1. siloxane-terminated α-quartz SiO2(0001) surface, surface Si atom (bonded to 3 O, and to N of the adsorbate; 0.1 Å below the adsorbate-free surface's top heavy atom) beside the adsorbed product of the step SiMe3(NMe2) → SiMe3* + NMe2*, coverage = 0.70/nm2: HSE06 ΔSCF on r2SCAN+rVV10 geometries (remark: its lab check passed, but had no case like this; the product may have lower forms) core-level Si 2p3/2 binding energy (from the vacuum level of the adsorbate-free surface, calibrated to one measured line) 108.44 eV, core-level Si 2p3/2 binding-energy shift (relative to the substrate's own line) -0.60 eV
2. bare monoclinic HfO2(001), Si atom (bonded to 4 H, and to O and Hf of the surface) of intact adsorbed SiH4, coverage 0.95 per nm²: PBEsol ΔSCF on r2SCAN+rVV10 geometries (remark: its lab check passed, but had no case like this; the surface is metastable, as it has a lower form; at best metastable, as a reacted form is lower; a bond of the surface opens) core-level Si 2p3/2 binding energy (from the vacuum level of the adsorbate-free surface, calibrated to one measured line) 107.14 eV
3. hydroxylated α-Al2O3(0001) surface with 15.3 bridging OH groups per nm², Si atom (in a molecule with no bond to the surface; bonded to 3 O and C) of intact adsorbed (3-aminopropyl)triethoxysilane, coverage = 0.73/nm2: r2SCAN ΔSCF on r2SCAN+rVV10 geometries (remark: its lab check passed, but had no case like this) core-level Si 2p3/2 binding energy (from the vacuum level of the adsorbate-free surface, calibrated to one measured line) 106.68 eV
4. pristine (001) facet of C54-type TiSi2, surface Si atom (bonded to 2 Si and 4 Ti, and to Si of the adsorbate; 0.1 Å above the adsorbate-free surface's top heavy atom; one of 2 alike) beside intact adsorbed SiF2, coverage = 0.64/nm2: RPBE ΔSCF on r2SCAN+rVV10 geometries (remark: its lab check passed, but had no case like this; the thin slab distorts; the surface is metastable, as it has a lower form; a bond of the surface opens) core-level Si 2p3/2 binding energy (from the Fermi level, calibrated to one measured line) 99.13 eV, core-level Si 2p3/2 binding-energy shift (relative to the substrate's own line) 0.06 eV
5. (2×1)-reconstructed Si(100) surface with each dimer atom capped by one Cl, Si atom (in Cl2Si; bonded to 2 Cl, and to Cl and Si of the surface) of reacted SiCl2 (turned into Cl3Si (with Cl from the slab, on Si)), coverage = 0.85/nm2: PBEsol ΔSCF on r2SCAN+rVV10 geometries (remark: its lab check passed, but had no case like this; other products may be lower) core-level Si 2p3/2 binding energy (from the vacuum level of the adsorbate-free surface, calibrated to one measured line) 107.51 eV, core-level Si 2p3/2 binding-energy shift (relative to the substrate's own line) 2.50 eV
6. Mo(110) (clean surface), Si atom (bonded to 3 H and N, and to 2 Mo of the surface) of intact adsorbed SiH3(NEt2), coverage = 0.89/nm2: r2SCAN ΔSCF on r2SCAN+rVV10 geometries (remark: its lab check passed, but had no case like this; at best metastable, as a reacted form is lower) core-level Si 2p3/2 binding energy (from the Fermi level, calibrated to one measured line) 100.31 eV
7. 0.25 ML O(fcc)/Ir(111)-(2×2), Si atom (bonded to C and 3 Cl) of intact adsorbed SiMeCl3, coverage = 0.98/nm2: RPBE ΔSCF on r2SCAN+rVV10 geometries (remark: its lab check passed, but had no case like this; at best metastable, as a reacted form is lower) core-level Si 2p3/2 binding energy (from the Fermi level, calibrated to one measured line) 102.41 eV
8. bare CoSi2(111), ending in a Si-Co-Si trilayer, Si atom (in I2Si; bonded to 2 I, and to Co and Si of the surface) of reacted SiI4 (split into I2Si (on Co and Si) and 2 × I (on Co and Si)), coverage 0.91 per nm²: RPBE ΔSCF on r2SCAN+rVV10 geometries (remark: its lab check passed, but had no case like this; other products may be lower) core-level Si 2p3/2 binding energy (from the Fermi level, calibrated to one measured line) 100.13 eV, core-level Si 2p3/2 binding-energy shift (relative to the substrate's own line) 0.64 eV
9. bare NiSi(010), in the setting Pnma, whose b is the shortest axis, surface Si atom (bonded to 4 Ni and Si, and to C of the adsorbate; 0.1 Å above the adsorbate-free surface's top heavy atom) beside intact adsorbed CF3, coverage 0.89 per nm²: r2SCAN ΔSCF on r2SCAN+rVV10 geometries (remark: its lab check passed, but had no case like this; the thin slab distorts; the surface is metastable, as it has a lower form; at best metastable, as a reacted form is lower) core-level Si 2p3/2 binding energy (from the Fermi level, calibrated to one measured line) 99.34 eV, core-level Si 2p3/2 binding-energy shift (relative to the substrate's own line) -0.22 eV, initial-state part of the Si 2p3/2 shift (relative to the substrate's own line) -0.33 eV, final-state (screening) part of the Si 2p3/2 shift (relative to the substrate's own line) 0.11 eV
10. bare AlN(10-10), Si atom (bonded to 3 H and N, and to N of the surface) of intact adsorbed SiH3(NMe2), coverage 1.08 per nm²: r2SCAN ΔSCF on r2SCAN+rVV10 geometries (remark: its lab check passed, but had no case like this; at best metastable, as a reacted form is lower) core-level Si 2p3/2 binding energy (from the vacuum level of the adsorbate-free surface, calibrated to one measured line) 106.14 eV
11. pristine InP (110) facet, Si atom (in Cl3Si; bonded to 3 Cl, and to In of the surface) of the adsorbed product of the step Si2Cl6 → SiCl3* + SiCl3* (SiCl3 = trichlorosilyl), coverage = 0.68/nm2: r2SCAN ΔSCF on r2SCAN+rVV10 geometries (remark: its lab check passed, but had no case like this; the product may have lower forms) core-level Si 2p3/2 binding energy (from the vacuum level of the adsorbate-free surface, calibrated to one measured line) 106.94 eV
12. clean p(2×2)-reconstructed Si0.5Ge0.5(100) surface with asymmetric dimers, Si atom (in Cl5Si2; bonded to 3 Cl and Si) of reacted Si2Cl6 (split into Cl5Si2 (on Ge) and Cl (on Si)), coverage = 0.82/nm2: PBEsol ΔSCF on r2SCAN+rVV10 geometries (remark: its lab check passed, but had no case like this; one random arrangement of the alloy; other products may be lower) core-level Si 2p3/2 binding energy (from the vacuum level of the adsorbate-free surface, calibrated to one measured line) 107.56 eV, core-level Si 2p3/2 binding-energy shift (relative to the substrate's own line) 3.27 eV
13. Ta(110) (clean surface), Si atom (in C4H12NSi; bonded to N and 2 C, and to 3 Ta of the surface) of reacted SiMe2(NMe2)2 (split into C4H12NSi (on Ta), C2H5N (on Ta) and H (on Ta)), coverage = 0.81/nm2: RPBE ΔSCF on r2SCAN+rVV10 geometries (remark: its lab check passed, but had no case like this; other products may be lower) core-level Si 2p3/2 binding energy (from the Fermi level, calibrated to one measured line) 100.21 eV
14. bare Al(111), Si atom (bonded to 3 H and N) of intact adsorbed SiH3(NMe2), coverage 0.91 per nm²: PBEsol ΔSCF on r2SCAN+rVV10 geometries (remark: its lab check passed, but had no case like this) core-level Si 2p3/2 binding energy (from the Fermi level, calibrated to one measured line) 101.65 eV